{"compound": "monoclinic HfO2(010) between Pt(111) electrodes", "system": "Hf atom (bonded to 6 O at 2.00 to 2.23 Å; 3.0 Å into the monoclinic HfO2(010) from the electrode's outer plane) in a stack", "method": "r2SCAN ΔSCF", "remark": "atoms' shifts narrowly missed their lab check; one small model of the interface; the oxide's binding energies are probably too high", "Hf 4f binding energy relative to gas-phase HfF4 (solid referenced to the Fermi level, gas to the vacuum level) [eV]": -9.19}
{"compound": "vapor-phase SiF2 insertion into a bond of AlH(CH3)2 producing Al(SiHF2)(CH3)2", "method": "PW6B95-D3(BJ)//ωB97X-D3(BJ)", "enthalpy of reaction at 298 K [kJ mol⁻¹]": -119.0}
{"compound": "clean monoclinic HfO2(001) slab", "system": "surface O atom (bonded to W of the adsorbate; 2.8 Å above the adsorbate-free surface's top heavy atom) beside reacted WF6 (split into F5OW (with O from the slab, on Hf) and F (on Hf)), coverage 0.95 per nm²", "method": "PBEsol ΔSCF on r2SCAN+rVV10 geometries", "remark": "its lab check passed, but had no case like this; the surface is metastable, as it has a lower form; other products may be lower; less sure, as electrons probably drifted into a level that the hole pulls down", "EB(O 1s) (adsorbate-free surface E_vac = 0, calibrated to one experimental line) [eV]": 538.30, "O 1s binding energy shift relative to the substrate peak [eV]": 2.12}
{"compound": "hydroxylated (101) face of α-cristobalite (SiO2) bearing 4.9 Q³ silanols per nm²", "system": "etch step (*O)3Ge(OH) + HCl(g) → (*O)3GeCl + H2O(g) (HCl replacing OH; Ge in place of the reacting Si atom), 1.63 nm² cell", "method": "rev-vdW-DF2//r2SCAN+rVV10", "remark": "r2SCAN+rVV10 missed its lab check on barriers", "activation barrier relative to the adsorbed reactants [eV]": 0.49, "TS energy relative to isolated reactants [eV]": 0.12, "Ea,rev (from adsorbed products) [eV]": 0.57}
{"compound": "reaction [Cd(H2O)7]²⁺ + HO2⁻ ⇌ [Cd(HO2)(H2O)5]⁺ + 2 H2O in aqueous solution", "system": "ligand, in any protonation state: peroxide", "method": "ωB97M-V/C-PCM//B3LYP-D4 with no outer waters", "remark": "the same calculation in ωB97M-V/SMD missed its lab check; a structure keeps a stray imaginary mode", "log10 of the stability constant at 25 °C": 16.2}
{"compound": "gas-phase dissociative electron attachment e⁻ + Nb(NtBu)F2 → Nb(NtBu)F⁻ + F", "method": "r2SCAN-D4//ωB97X-D3(BJ)", "remark": "not checked against measurements; a ground state's spin is unsure", "thermochemical threshold at 0 K [eV]": 5.25}
{"compound": "C2H2* → 2 CH* on CO-precovered Rh(111) (6.0 CO/nm²)", "system": "1.01 nm² cell", "method": "harmonic transition-state theory on rev-vdW-DF2", "remark": "this method missed its lab check on clean surfaces' barriers; any barrier to entering the layer is left out", "log10 of the reactive sticking coefficient at 300 °C, neglecting site blocking by the layer": 0.0}
{"compound": "SiH3Cl_ad on the Si termination of tetragonal MoSi2(112) already bearing Mo adatoms at an areal density of 19.4 nm⁻²", "system": "1.24 nm² cell", "method": "rev-vdW-DF2", "remark": "this method missed its lab check on clean surfaces; an adsorbed state may be short-lived; it may split as it lands", "Ead (negative = bound) [eV]": -0.92}
{"compound": "gaseous B2Cl4⁺", "system": "doublet, cation of: diboron tetrachloride", "method": "ωB97X-D3(BJ)", "Hirshfeld (stockholder) charge of each Cl atom [e]": 0.16, "Hirshfeld (stockholder) charge of each B atom [e]": 0.18, "Hirshfeld spin population per Cl atom": 0.14, "Hirshfeld spin population per B atom": 0.22}
{"compound": "1,2,4-triazole adsorbed on bare β-Mo2N(001)", "system": "coverage 0.69 per nm², intact", "method": "r2SCAN+rVV10", "remark": "the surface is metastable, as it has a lower form", "shortest adsorbate–surface N–Mo distance [Å]": 2.22, "shortest adsorbate–surface C–Mo distance [Å]": 2.23, "largest change in carbon-nitrogen bond length on adsorption [Å]": 0.188, "largest change in N-N bond length on adsorption [Å]": 0.128, "largest change in carbon-hydrogen bond length on adsorption [Å]": 0.018}
{"compound": "Ge3≡Ge• dangling bond near the HfO2/Ge(001) interface", "system": "0.7 Å into the Ge from interface 2, the lower (001) face of Ge against HfO2, total charge +1, reaction: Ge-H + H on an anion → bare Ge + H2", "method": "r²SCAN", "remark": "one path at one site in one model; the end was held apart, and is no minimum; the H2 is bound to the site; a doubtful saddle; no saddle lies above both ends; not checked against measurements", "backward barrier [eV]": 0.00}
{"compound": "Si(SiH3)3-SiH3 in water", "system": "before any attack on the bond shown by the dash", "method": "B3LYP-D4/C-PCM", "silicon–silicon separation along the bond to the leaving group [Å]": 2.345}
{"compound": "low-density a-InGaZnO4 (ρ = 5.53 g/cm³)", "system": "O atom (bonded to 1 In, 1 Ga and 1 Zn; to 1 In, 1 Ga and 2 Zn without the defect; 3.99 Å from the defect) at interstitial H (charge +1; as a hydroxyl; nearest metals In at 2.6 Å, Ga at 2.6 Å, In at 3.0 Å, Ga at 3.0 Å and Zn at 3.5 Å)", "method": "r²SCAN", "remark": "not checked against measurements; a learned potential made the glass; includes a lasting rearrangement of the glass; without the cell's charged background, about 0.2 eV higher per unit of positive charge; with the core hole its sign may differ", "initial-state chemical shift of the O 1s binding energy from its mean in the defect-free film [eV]": -0.20, "initial-state chemical shift of the O 1s XPS binding energy from the same atom's defect-free value [eV]": 0.02}
{"compound": "interstitial H in a stack of amorphous Al2O3 sandwiched between W(110) electrodes, with an excess of 6.2 O per nm²", "system": "3.8 Å inside the electrode from interface 1, 8.8×10¹³ per cm²", "method": "HSE06", "remark": "one site in one model", "Bader partial charge of H [e]": -0.57}
{"compound": "GaAl7N8", "space_group": "Cm", "system": "interstitial Mo, an ordered alloy", "method": "r²SCAN", "molybdenum Bader net charge at a total defect charge of +3 [e]": 1.30, "molybdenum Bader net charge at a total defect charge of +2 [e]": 0.81, "molybdenum Bader net charge at a total defect charge of +1 [e]": 0.27, "molybdenum Bader net charge at a total defect charge of 0 [e]": -0.08, "molybdenum Bader net charge at a total defect charge of -1 [e]": 0.15, "molybdenum Bader net charge at a total defect charge of -2 [e]": 0.03}
{"compound": "ZrO2(-111) (monoclinic, hydroxylated, bridging OH at 4.5 nm⁻²)", "system": "surface O atom (bonded to Zr, and to Zr of the adsorbate; 0.4 Å above the adsorbate-free surface's top heavy atom) beside the adsorbed product of the step O-Zr(C5H5)(NMe2)2* + O3 → O-Zr(NMe2)2(C5H5O3)* (earlier: ZrCp(NMe2)3 binds at O-H and loses NMe2 as HNMe2), coverage 0.75 per nm²", "method": "r2SCAN on r2SCAN+rVV10 geometries", "remark": "the product may have lower forms", "ground-state Bader charge of O [e]": -1.21, "net Bader charge of the core-ionized oxygen atom, core-hole charge included [e]": -0.76}
{"compound": "FeI(CO)3⁺ formation from gas-phase FeI2(CO)3 (e⁻ + FeI2(CO)3 → FeI(CO)3⁺ + I + 2e⁻)", "method": "r2SCAN-D4//ωB97X-D3(BJ)", "remark": "not checked against measurements; a ground state's spin is unsure", "thermochemical threshold at 0 K [eV]": 9.89}
{"compound": "loss of a C atom from CCCCC* to the Ir(211) surface, leaving CCCC* + C*", "method": "RPBE//rev-vdW-DF2", "remark": "not checked against measurements", "surface reaction energy ΔE, each adsorbate in its own cell [eV]": -0.09}
{"compound": "diamond cubic Si", "space_group": "Fd-3m", "system": "Pd on Si's site, charge -1, spin 1/2, about C1 symmetry, nucleus: Si with 4 Si at 2.35 to 2.36 Å, 5.97 Å from the atom with the most spin", "method": "PBEsol on HSE06 geometries", "remark": "not the lowest state that a search found; the ground state is unsure; the isotropic part lacks core polarization", "isotropic HFCC of ²⁹Si [MHz]": -41.3, "²⁹Si dipolar hyperfine coupling T (A∥ = a_iso + 2T) [MHz]": -3.15}
{"compound": "pseudomorphic Co on Nb(110)", "method": "r2SCAN+rVV10", "remark": "this method missed its lab check on wetting", "Eb per atom at 1 ML vs. free atoms (positive = bound) [eV]": 4.65, "subsurface burial energy of the first monolayer, per atom (negative if burial is favored) [eV]": 0.23}
{"compound": "SiMeCl3 adsorbed on bare Co(0001)", "system": "coverage 1.19 per nm², intact", "method": "r2SCAN+rVV10", "remark": "at best metastable, as a reacted form is lower in r2SCAN+rVV10", "surface distortion energy [eV]": 0.03, "adsorbate contribution to the deformation energy [eV]": 0.01, "interaction energy of the deformed adsorbate and surface [eV]": -0.61, "ΔEc,nl on adsorption (nonlocal dispersion term) [eV]": -0.44}
{"compound": "bare Al(111)", "system": "O atom (bonded to O, and to Al of the surface; one of 2 alike) of intact adsorbed O3, coverage 0.91 per nm²", "method": "RPBE ΔSCF on r2SCAN+rVV10 geometries", "remark": "its lab check passed, but had no case like this; at best metastable, as a reacted form is lower", "binding energy of the O 1s photoemission line (zero at the Fermi level, calibrated using one measured line) [eV]": 530.71}
{"compound": "reaction RuCp2* + O* → Ru(Cp)* + cyclo[CH(O)CHCHCHCH]* on Ru(10-11)", "method": "harmonic transition-state theory on r2SCAN+rVV10//rev-vdW-DF2", "remark": "the same calculation in rev-vdW-DF2 missed its lab check on barriers; the path may rise further; only an estimate, as no saddle converged", "log10 of the site-normalized forward rate constant in s⁻¹ at unit coverages, 200 °C": 0.5, "log10 of the site-normalized forward rate constant in s⁻¹ at unit coverages, 300 °C": 2.5, "log10 of the site-normalized forward rate constant in s⁻¹ at unit coverages, 400 °C": 4.0, "log10 kb (s⁻¹ per site, unit coverages) at 300 °C": -13.1}
{"compound": "D022 Al3Ti", "system": "D022 structure", "method": "LAK", "remark": "not checked against measurements", "resistivity–mean free path product for transport along a, constant-λ approximation [×10⁻¹⁶ Ω m²]": 14.0, "ρλ along the c axis at constant λ [×10⁻¹⁶ Ω m²]": 14.9, "directionally averaged resistivity–mean free path product, constant-λ approximation [×10⁻¹⁶ Ω m²]": 14.3}